Simulation summary

Task: estimate the harmonic transition-state theory on optB88-vdW//rev-vdW-DF2 result for the reaction CH3C(CH)NC(CH3)NC(CH2)CH2* → CH3C(C)NC(CH3)NC(CH2)CH2* + H* on Cu(111) (remark: the same calculation in rev-vdW-DF2 missed its lab check on barriers).
Answer: 200 °C forward rate constant, log10(k/s⁻¹) -4.4, 300 °C forward rate constant, log10(k/s⁻¹) -1.4, 400 °C forward rate constant, log10(k/s⁻¹) 0.8 and log10 of the site-normalized backward rate constant in s⁻¹ at unit coverages, 300 °C 7.1

Task: estimate the PBEsol ΔSCF on r²SCAN+rVV10 geometries result for an F atom (in C2F3O2; bonded to C; one of 3 alike) of reacted CF3COOH (split into C2F3O2 (on Mo) and H (on Mo)) on Mo(110)-(2×1) with 0.5 ML of O in threefold hollow sites (coverage = 0.89/nm2) (remark: its lab check passed, but had no case like this; other products may be lower).
Answer: binding energy E_b of the fluorine 1s level with respect to the Fermi energy after calibration to one experimental line 687.99 eV